amorphous 1:4:1 indium-gallium-zinc oxide, Ga atom (with a share of the trapped electrons; neighbours O at 1.88, 1.94 and 1.96 Å; nearest metal Ga at 2.59 Å; 1.41 Å from the defect) at an O vacancy (charge 0; the missing O was bonded to 3 Ga and 1 Zn; nearest metals Ga at 1.4 Å, Ga at 1.8 Å, Ga at 2.4 Å, Zn at 2.5 Å and Ga at 3.7 Å) by HSE06 on r2SCAN geometries (remark: such values missed their lab check; a learned potential made the glass) -> ⁷¹Ga quadrupole coupling constant (C_Q) 24.7 MHz, asymmetry ηQ of the quadrupole coupling tensor 0.71
amorphous oxide of Ga and Zn in the atomic ratio 1:1, Ga atom (bonded to 4 O; 3.49 Å from the defect) at an O vacancy holding one H (charge +1; as H on metal; the missing O was bonded to 2 Ga and 1 Zn; nearest metals Ga at 1.6 Å, Ga at 2.0 Å, Zn at 2.5 Å, Zn at 3.1 Å and Zn at 3.3 Å) by LAK on r2SCAN geometries (remark: such values missed their lab check; a learned potential made the glass) -> ⁷¹Ga quadrupole coupling constant (C_Q) -13.1 MHz
Ga₂O₃ with an amorphous structure, Ga atom (bonded to 6 O at 1.92 to 2.12 Å), defect-free, quenched sample 7 by r2SCAN with semicore states (remark: such values missed their lab check; a learned potential made the glass) -> ⁷¹Ga quadrupole coupling constant (C_Q) -18.6 MHz
amorphous oxide of Ga and Zn in the atomic ratio 5:1, Ga atom (bonded to 4 O; 3.88 Å from the defect) at an O vacancy holding one H (charge +1; as H on metal; the missing O was bonded to 3 Ga and 1 Zn; nearest metals Ga at 1.7 Å, Ga at 2.1 Å, Ga at 2.3 Å, Zn at 2.8 Å and Ga at 3.5 Å) by r2SCAN (remark: such values missed their lab check; a learned potential made the glass) -> ⁷¹Ga quadrupole coupling constant (C_Q) 21.1 MHz, asymmetry ηQ of the quadrupole coupling tensor 0.61